r²SCAN run on clinopyroxene CaZnGe2O6 finished: formation energy = -2.15 eV/atom
r²SCAN run on CsCl-type ruthenium monosilicide, (210) surface plane finished: work function = 4.72 eV
r2SCAN+rVV10, with HSE06's ε∞ run on Zn3MnSe4 (P-43m) finished: largest longitudinal piezoelectric voltage coefficient = 12.3 mV m/N, largest coupling of a longitudinal thickness vibration = 0.0 %, largest coupling of a shear thickness vibration = 0.1 %, largest harvesting figure e31,f²/ε = 0.0 GPa
r²SCAN run on Hf3ON (R3c) finished: density = 13.57 g/cm³, energy above competing phases = 103 meV/atom, cohesive energy = 7.21 eV/atom, states at Fermi level = 0.41 per eV per atom
r2SCAN+rVV10 run on Ba8HgN4 (R-3m) finished: formation energy = -0.61 eV/atom
HSE06 run on ordered In0.5GaAl0.5O3 (C2/c) finished: lattice thermal conductivity along a at 300 K by the Boltzmann equation in HSE06 = 9.84 W/(m K), lattice thermal conductivity along b at 300 K by the Boltzmann equation in HSE06 = 11.41 W/(m K), lattice thermal conductivity along c at 300 K by the Boltzmann equation in HSE06 = 15.59 W/(m K), free path beyond which half of the heat is carried at 300 K by the Boltzmann equation in HSE06 = 109.5 nm, mean lattice thermal conductivity with one isotope of each element at 300 K by the Boltzmann equation in HSE06 = 12.41 W/(m K), share of the heat-carrying phonons' scattering that is by four-phonon collisions at 300 K by the Boltzmann equation in HSE06 = 4.0 %
r²SCAN run on LuInO3 (Ibca), temperature: 300 finished: lattice thermal conductivity along c at 300 K by the Boltzmann equation in r2SCAN = 9.72 W/(m K), rise in the lattice thermal conductivity in r2SCAN at 300 K with one isotope of each element = 0.03 %
r²SCAN run on Na3AlP2 (Ibam) finished: shear modulus = 18 GPa, Young's modulus = 45 GPa
anisotropic Eliashberg theory in r2SCAN run on CaY2Pd3Al3 (Amm2) finished: superconducting temperature by anisotropic Eliashberg theory in r2SCAN = 0.7 K
r²SCAN run on AgZn2AlO4 (I-42m), (101) surface plane (remark: may be polar) finished: surface energy = 1.29 J/m2
r2SCAN+rVV10 run on Ba2CdSe3 (Pnma) finished: lattice thermal conductivity along a at 300 K by the Boltzmann equation in r2SCAN = 1.23 W/(m K), lattice thermal conductivity along b at 300 K by the Boltzmann equation in r2SCAN = 1.94 W/(m K), lattice thermal conductivity along c at 300 K by the Boltzmann equation in r2SCAN = 1.08 W/(m K), free path beyond which half of the heat is carried at 300 K by the Boltzmann equation in r2SCAN = 21.0 nm, mean lattice thermal conductivity with one isotope of each element at 300 K by the Boltzmann equation in r2SCAN = 1.43 W/(m K), share of the heat-carrying phonons' scattering that is by four-phonon collisions at 300 K by the Boltzmann equation in r2SCAN = 7.5 %
r²SCAN run on ScHf5N5 (C2/m) finished: phonon-limited resistivity at 300 K along the best direction in r2SCAN = 30.04 μΩ cm
phonons at Γ and the response to a field (r2SCAN) run on CuGaSiSe4 (I-4) finished: static permittivity, as AMSET was given it = 9.8, polar phonon's effective energy = 30 meV
r²SCAN run on Sr3NiIrO6 (R-3c) finished: density = 6.84 g/cm³, energy above competing phases = 7 meV/atom, cohesive energy = 5.25 eV/atom
r²SCAN run on MnFe6Ga3 (P21/m), (10-1) surface plane finished: surface energy = 1.71 J/m2
r2SCAN+rVV10 run on Ga4SnSb2Se (I-4), temperature: 300 finished: lattice thermal conductivity in its best direction at 300 K by the Boltzmann equation in r2SCAN = 9.37 W/(m K), mean lattice thermal conductivity with one isotope of each element at 300 K by the Boltzmann equation in r2SCAN = 9.19 W/(m K), share of the heat-carrying phonons' scattering that is by four-phonon collisions at 300 K by the Boltzmann equation in r2SCAN = 11.2 %, free path beyond which half of the heat is carried at 300 K by the Boltzmann equation in r2SCAN = 112.4 nm, lattice thermal conductivity along a at 300 K by the Boltzmann equation in r2SCAN = 9.37 W/(m K), lattice thermal conductivity along b at 300 K by the Boltzmann equation in r2SCAN = 9.37 W/(m K)